DFT results

crystal & system & functional & remark & isotropic ¹¹⁵In hyperfine coupling [MHz] & principal ¹¹⁵In hyperfine value (smallest in size) [MHz] & principal ¹¹⁵In hyperfine value (middle in size) [MHz] & principal ¹¹⁵In hyperfine value (largest in size) [MHz] \\
\hline
InGaZnO$_4$ in the amorphous state & In atom (neighbours O at 2.06, 2.10, 2.18, 2.22 and 2.26 Å; nearest metal Zn at 3.11 Å; 4.61 Å from the defect) at an O vacancy (charge +1; the missing O was bonded to 3 In and 1 Zn; nearest metals Zn at 1.8 Å, In at 2.0 Å, In at 2.3 Å, In at 2.5 Å and Ga at 3.6 Å) & LAK on r2SCAN geometries & not checked against measurements; a learned potential made the glass; the isotropic part lacks core polarization; this form is never the stable one in HSE06 & 133 & 129 & 130 & 139 \\